Simulation summary

Al₄In₂TeSe₃S₂, atomically thin sheet
functional: r2SCAN+D4
remark: doubtful
ionization potential (IP): 6.21 eV

SnSi3O8 in C2
functional: PBE+D3
remark: doubtful
hole conductivity effective mass (directional harmonic mean): 4.088 m₀

ordered Sn₀.₂₅Si₀.₂₅Ge₀.₅ in Pmm2
functional: DFT-PBEsol
atomic volume: 24.9 Å3/atom

LiSr₃SbO₆ in R-3c
functional: MACE-MPA-0 (machine-learned potential)
formation energy per atom: -2.54 eV per atom

Mg₂HfSiAs₄ in I-4
functional: TASK
hole conductivity effective mass (directional harmonic mean): 1.355 m₀

ordered Mg₀.₇₅Cd₀.₂₅ in Pm-3m, (111) facet, 12.5 Å thin film
functional: DFT-r2SCAN
WF: 3.96 eV

Li₂HfN₂ in P-3m1, (10-11) facet, 10.0 Å thin film
functional: optB88-vdW
electron affinity χ: 2.54 eV

TaNb2C3 in P-3m1, (10-10) surface, 11.0 Å film
functional: DFT-PBE
WF: 4.06 eV

SnGeS₂Se₂ in Pm, atomically thin sheet, 2-layer-thick film
functional: PBE+D3(BJ)
average distance from each atom to its closest neighbor: 2.525 Å
out-of-plane distance between the outermost atoms: 8.905 Å
mean interlayer d-spacing: 5.871 Å

RuO2 in P42/mnm, (100) surface, 11.2 Å film
functional: DFT-PBEsol
specific surface energy: 1.64 J m-2

HgZnC₂O₆ in R-3, Ag dopant on a Hg site (Ag_{Hg}), 1 of 4 replaced
functional: DFT-PBE
length of lattice vector a: 4.893 Å
c: 16.21 Å
average bond length at the dopant site (6 nearest neighbors): 2.397 Å
change in cell volume per atom: -0.605 %

NiSi2 in Fm-3m, Mn substituting for Ni, 1 in 8
functional: PET-OMat-S (machine-learned potential)
substitution energy: -0.03 eV